DFT results

Calculations on the gas-phase dissociative ionization e⁻ + SiH3(NHMe) → SiH3⁺ + NHMe + 2 e⁻ with r²SCAN-D4//ωB97X-D3(BJ) (remark: not checked against measurements) yield a thermochemical onset at 0 K of 12.07 eV.
Calculations on the gas-phase dissociative electron attachment e⁻ + CH3CCl3 → CCl3CH2 + H⁻ (parent molecule: 1,1,1-trichloroethane) with PBE0-D3(BJ)//ωB97X-D3(BJ) (remark: not checked against measurements) yield a thermochemical onset at 0 K of 3.64 eV.
With PBE0-D3(BJ)//ωB97X-D3(BJ), we obtain for the gas-phase dissociative electron attachment e⁻ + MoCl4(OEt) → MoCl4 + OEt⁻ (remark: not checked against measurements) a thermochemical onset at 0 K of 0.70 eV.
Calculations on the gas-phase dissociative ionization e⁻ + n-C6H14 → CH3CH2CH2CH2CH2 + CH3⁺ + 2 e⁻ (parent molecule: hexane) with ωB97M-V//ωB97X-D3(BJ) yield a thermochemical onset at 0 K of 13.54 eV.
With PBE0-D3(BJ)//ωB97X-D3(BJ), we obtain for the gas-phase dissociative electron attachment e⁻ + TiMeCl2 → TiMeCl⁻ + Cl (remark: not checked against measurements; a ground state's spin is unsure) a thermochemical onset at 0 K of 3.97 eV.
Calculations on the reaction W(CO)₂(NO)(g) + e⁻ → W(CO)₂⁻(g) + NO(g) with ωB97M-V//ωB97X-D3(BJ) (remark: not checked against measurements; spin-contaminated) yield a thermochemical onset at 0 K of 1.39 eV.
With B2GP-PLYP-D3(BJ)//ωB97X-D3(BJ), we obtain for the gas-phase dissociative ionization e⁻ + AlH(NEtMe2) → AlH + NEtMe2⁺ + 2 e⁻ (remark: not checked against measurements) a thermochemical onset at 0 K of 8.30 eV.
Calculations on the gas-phase dissociative ionization e⁻ + Ru(EtCp)Me(CO)2 → Ru(EtCp)Me(CO) + CO⁺ + 2 e⁻ with r²SCAN-D4//ωB97X-D3(BJ) (remark: not checked against measurements) yield a thermochemical onset at 0 K of 16.17 eV.
With PBE0-D3(BJ)//ωB97X-D3(BJ), we obtain for the gas-phase dissociative ionization e⁻ + In(EtCp)Me2 → InMe2 + EtCp⁺ + 2 e⁻ (remark: not checked against measurements; a ground state's spin is unsure) a thermochemical onset at 0 K of 10.28 eV.
Calculations on the gas-phase dissociative ionization e⁻ + Si(NMe2)3(OiPr) → Si(NMe2)2(OiPr) + NMe2⁺ + 2 e⁻ with B2GP-PLYP-D3(BJ)//ωB97X-D3(BJ) (remark: not checked against measurements; a ground state's spin is unsure; the ion is taken intact, though it has a lower isomer) yield a thermochemical onset at 0 K of 13.08 eV.
Calculations on the gas-phase ion-pair formation e⁻ + GeMeBr3 → GeBr3⁻ + CH3⁺ + e⁻ with B2GP-PLYP-D3(BJ)//ωB97X-D3(BJ) (remark: not checked against measurements) yield a thermochemical onset at 0 K of 9.13 eV.
Calculations on the gas-phase dissociative electron attachment e⁻ + ZnCl(NEtMe) → ZnCl⁻ + NEtMe with r²SCAN-D4//ωB97X-D3(BJ) (remark: not checked against measurements) yield a thermochemical onset at 0 K of 0.65 eV.
Calculations on Br-atom loss on electron ionization of gaseous SbFBr₂ (products: SbFBr⁺ + Br + 2 e⁻) with ωB97M-V//ωB97X-D3(BJ) (remark: not checked against measurements) yield a thermochemical onset at 0 K of 11.13 eV.
Calculations on the dipolar dissociation (DD) channel e⁻ + SiCl₃ → Cl⁻ + [SiCl₂]⁺ + e⁻ (gas phase) with r²SCAN-D4//ωB97X-D3(BJ) (remark: not checked against measurements) yield a thermochemical onset at 0 K of 8.90 eV.
Calculations on the gas-phase dissociative electron attachment e⁻ + HfF2(NMe2)2 → HfF(NMe2)2⁻ + F with ωB97M-V//ωB97X-D3(BJ) (remark: not checked against measurements) yield a thermochemical onset at 0 K of 6.64 eV.
Calculations on the gas-phase dissociative ionization e⁻ + In(OEt) → In⁺ + OEt + 2 e⁻ with PBE0-D3(BJ)//ωB97X-D3(BJ) (remark: not checked against measurements; a structure keeps a stray imaginary mode) yield a thermochemical onset at 0 K of 9.03 eV.